{"compound": "pyrite palladium diselenide", "system": "(010) face, d_slab = 12.5 Å", "method": "DFT (LDA)", "mean distance to the nearest neighbour [Å]": 2.452, "distance between the film's outermost nuclei [Å]": 10.74, "shortest distance between two atoms [Å]": 2.404}
{"compound": "Li5TiP3", "space_group": "P-1", "system": "neutral point defect Li_i, 36 atoms per supercell", "method": "DFT-PBEsol", "remark": "doubtful: the moment doesn't fit the electron count, so bands are partly filled on this k-mesh", "theoretical widest gap near the Fermi level [eV]": 0.625, "theoretical gap between filled and empty levels [eV]": 0.000}
{"compound": "zirconium cobalt hydride", "space_group": "Cmcm", "system": "(100) face, d_slab = 5.3 Å", "method": "DFT-PBE", "surface energy [J/m²]": 1.83}
{"compound": "Mg2STe", "space_group": "P-6m2", "method": "DFT (LDA)", "volume [Å³ per atom]": 21.4}
{"compound": "Hf2CN", "space_group": "P4/mmm", "system": "neutral point defect N_C, 32-atom supercell, elemental reference states", "method": "PET-OMAD-S (machine-learned potential)", "formation energy [eV]": -1.76}
{"compound": "Al2SeS", "system": "2D sheet", "method": "DFT-PBE", "mean distance to the nearest neighbour [Å]": 2.377, "height between the outermost atoms [Å]": 5.053, "lattice constant a [Å]": 3.679, "mean distance from Al to its 4 nearest neighbours [Å]": 2.449}
{"compound": "NaSbTe2", "space_group": "R-3m", "system": "(11-20) face, d_slab = 6.5 Å", "method": "PBE0@PBE", "ionization potential [eV]": 4.84}
{"compound": "SiGe", "space_group": "R-3m", "method": "HSE06@PBE", "theoretical band gap [eV]": 0.97, "experiment": "Si0.5Ge0.5 (alloy, amorphous): optical gap = 1.45 eV (film, hydrogenated a-Si,Ge:H, about 50 at.% Ge, glow discharge, Tauc plot)"}